[rev-vdW-DF2] the reaction CCHO* + O* → CCO* + OH* on Ru(10-15) (remark: this method missed its lab check): energy barrier measured from the isolated adsorbed reactants = 2.19 eV